Crystal  Symmetry  Method  Largest shear thickness coupling k2 [%]  Largest clamped film e31f [C/m²]  Largest harvesting figure [GPa]
Sr4Zr4O11  #1  r2SCAN  1.4  0.73  1.1